DFT results

## Mn2SnS4 (Cmmm), +0.75% shear strain between [010] and [100]
MACE-MPA-0 (machine-learned potential) results
strain-induced change in total energy: 0.128 meV per atom
τ: 0.269 GPa

## Mg5ZnTe6 (P-31m), +2% uniaxial strain along [0001]
r2SCAN results
strain-induced change in total energy: 2.828 meV per atom
uniaxial stress σ (positive in tension): 1.748 GPa

## lanthanum iron fluoride LaFeF6 (Fm-3m, #225), +1.6% (110) biaxial strain
PET-OMat-S (machine-learned potential) results
strain-induced change in total energy: 3.407 meV per atom
average of the two in-plane principal stresses (tension taken as positive): 1.694 GPa

## silver nickel aluminum oxide AgNi2AlO4 (I-42m, #121), +2.4% (110) biaxial strain
SevenNet-l3i5 (machine-learned potential) results
strain-induced change in total energy: 4.473 meV per atom
average of the two in-plane principal stresses (tension taken as positive): 2.490 GPa

## TlGaSSe (C2/m), +3% uniaxial strain along [100]
r²SCAN+rVV10 results
strain-induced change in total energy: 3.232 meV per atom
uniaxial stress σ (positive in tension): 1.472 GPa

## strontium titanium zirconium oxide Sr3Ti2ZrO9 (P-3m1, #164), -1.2% (0001) biaxial strain
PBEsol results
strain-induced change in total energy: 3.784 meV per atom
average of the two in-plane principal stresses (tension taken as positive): -4.079 GPa

## Mg4SSe2Te (P-4m2), -0.8% uniaxial strain along [110]
PBEsol results
strain-induced change in total energy: 0.136 meV per atom
uniaxial stress σ (positive in tension): -0.200 GPa

## Ge2N2O (Cmc2_1, #36), +2% axial strain in the [010] direction
PET-MAD-S 1.6 (machine-learned potential) results
strain-induced change in total energy: 2.324 meV per atom
uniaxial stress σ (positive in tension): 2.569 GPa

## LaTiPt2Zn (I-4m2), +2.25% biaxial strain in the (100) plane
SevenNet-l3i5 (machine-learned potential) results
strain-induced change in total energy: 4.285 meV per atom
average of the two in-plane principal stresses (tension taken as positive): 1.524 GPa

## cesium rubidium potassium sulfide CsRb2KS2 (P-4m2, #115), +3.6% axial strain in the [100] direction
r2SCAN results
strain-induced change in total energy: 2.619 meV per atom
uniaxial stress σ (positive in tension): 0.598 GPa

## Bi2Te2O7 (C2/m, #12), -1% axial strain in the [100] direction
PBEsol results
strain-induced change in total energy: 0.563 meV per atom
uniaxial stress σ (positive in tension): -1.098 GPa

## intermetallic Ti3ReNi2 (P4/mmm, #123), -3% axial strain in the [100] direction
HSE06 results
remark: doubtful
strain-induced change in total energy: 10.93 meV per atom

## tetrarooseveltite (bismuth arsenate), -0.5% (110) biaxial strain
PBEsol results
strain-induced change in total energy: 0.389 meV per atom
average of the two in-plane principal stresses (tension taken as positive): -0.984 GPa

## intermetallic MoNiAl2 (Fm-3m, #225), +1% (001) biaxial strain
PBEsol results
remark: doubtful
strain-induced change in total energy: 1.665 meV per atom

## Al3GaN2P2 (P3m1, #156), +4.5% biaxial (0001) strain at constant perpendicular cell length
PBEsol results
strain-induced change in total energy: 43.93 meV per atom
average of the two in-plane principal stresses (tension taken as positive): 9.278 GPa

## indium gallium phosphide InGa2P3 (P3m1, #156), -0.8% (0001) biaxial strain
SG4 results
strain-induced change in total energy: 1.553 meV per atom
average of the two in-plane principal stresses (tension taken as positive): -1.357 GPa

## ordered Al0.5In0.5O (I4mm, #107), +2% axial strain in the [110] direction
PBEsol results
strain-induced change in total energy: 4.908 meV per atom
uniaxial stress σ (positive in tension): 5.102 GPa

## potassium sodium zinc hydride KNa2ZnH5 (Immm, #71), -1% (001) biaxial strain
r²SCAN+D3(BJ)-ATM results
strain-induced change in total energy: 0.612 meV per atom
average of the two in-plane principal stresses (tension taken as positive): -0.795 GPa

## Mg2Zn2SeTe3 (R3m, #160), +2% [11-20] uniaxial strain, lateral dimensions fixed
AM05 results
strain-induced change in total energy: 2.927 meV per atom
uniaxial stress σ (positive in tension): 1.464 GPa

## InAl3Sb2P2 (P3m1), +1% uniaxial strain along [1-100]
PBEsol results
strain-induced change in total energy: 0.701 meV per atom
uniaxial stress σ (positive in tension): 0.871 GPa

## Mg7Se2Te5 (R3m, #160), sheared by +1.8% between the [11-20] and [0001] axes
PBEsol results
strain-induced change in total energy: 0.330 meV per atom
τ: 0.189 GPa

## zinc molybdenum nitride ZnMoN2 (P6_3/mmc, #194), -0.75% (10-10) biaxial strain
AM05 results
strain-induced change in total energy: 1.976 meV per atom
average of the two in-plane principal stresses (tension taken as positive): -4.155 GPa

## R-niobium pentoxide, sheared by +3.6% between the [010] and [001] axes
PBEsol results
strain-induced change in total energy: 2.885 meV per atom
τ: 1.846 GPa

## zinc-blende aluminum antimonide, -3% axial strain in the [111] direction
r2SCAN results
strain-induced change in total energy: 8.357 meV per atom
uniaxial stress σ (positive in tension): -3.006 GPa

## ordered MgAs0.5P3.5 (P1, #1), -2% (001) biaxial strain
PET-MAD-S 1.6 (machine-learned potential) results
strain-induced change in total energy: 5.665 meV per atom
average of the two in-plane principal stresses (tension taken as positive): -2.317 GPa

## Cd2ZnSeTe2 (I-4m2), +3.6% shear strain between [001] and [100]
Stillinger-Weber (force field) results
strain-induced change in total energy: 3.090 meV per atom
τ: 0.930 GPa

## SeTe2 (P1, #1), -1% (001) biaxial strain
LDA results
strain-induced change in total energy: 2.368 meV per atom
average of the two in-plane principal stresses (tension taken as positive): -1.383 GPa

## Cs2SeI4 (I4/mmm, #139), +3% (001) biaxial strain
r²SCAN+D4 results
strain-induced change in total energy: 3.530 meV per atom
average of the two in-plane principal stresses (tension taken as positive): 0.347 GPa

## zinc-blende gallium arsenide, +4.5% [001] uniaxial strain, lateral dimensions fixed
Tersoff (force field) results
strain-induced change in total energy: 16.95 meV per atom
uniaxial stress σ (positive in tension): 5.225 GPa

## scandium indium tungsten nitride ScInW2N6 (Pm, #6), -3% biaxial (100) strain at constant perpendicular cell length
LDA results
strain-induced change in total energy: 28.23 meV per atom
average of the two in-plane principal stresses (tension taken as positive): -11.00 GPa

## Cu2CdSiSe4 (Pmn21), +1% uniaxial strain along [010]
r2SCAN results
strain-induced change in total energy: 0.472 meV per atom
uniaxial stress σ (positive in tension): 0.677 GPa

## Ba2MgCdZn2Se6 (C2/m), -1.6% biaxial strain in the (010) plane
PBEsol results
strain-induced change in total energy: 2.674 meV per atom
average of the two in-plane principal stresses (tension taken as positive): -1.102 GPa